{"formula": "Ba2Zn2Sb2O", "sg": "P63/mmc", "xc": "r2SCAN+rVV10", "gap slope with pressure [meV/GPa]": -21.9, "calculated gap slope with log volume [eV]": 1.14, "calculated least direct gap slope with log volume [eV]": -2.08, "hydrostatic bulk modulus [GPa]": 52.1}
{"formula": "C5H22B11NSn", "sg": "P-1", "xc": "r2SCAN+rVV10", "mean Bader charge (N) [e]": -1.51, "mean Bader charge (H) [e]": -0.25, "mean Bader charge (Sn) [e]": 1.14, "mean Bader charge (B) [e]": 0.48, "mean Bader charge (C) [e]": 0.10}
{"formula": "copper(II) hydrogen selenite", "sg": "P21/c", "xc": "r²SCAN", "electron mass (at 6° from the normal to the bc plane) [m_e]": 6.4, "electron mass (along b) [m_e]": 40}
{"formula": "Na2MgB4N4H20", "sg": "I41/a", "xc": "r²SCAN", "electrons per atom (filled shells, B 2p)": 2.5, "band centre from the valence band top (filled shells, B 2p) [eV]": -1.95, "electrons per atom (filled shells, N 2p)": 4.4, "band centre from the valence band top (filled shells, N 2p) [eV]": -3.73, "electrons per atom (filled shells, H 1s)": 0.8, "band centre from the valence band top (filled shells, H 1s) [eV]": -3.22}